{"compound": "C adatom on Si-terminated CoSi2(111) (fluorite structure), one per surface cell", "system": "cut with its top layer 0.77 Å above the next (Co) layer, 147 Å² surface cell", "method": "r2SCAN meta-GGA", "average Co–C bond length between deposited atoms and the substrate [Å]": 1.81, "average Si–C bond length between deposited atoms and the substrate [Å]": 1.84}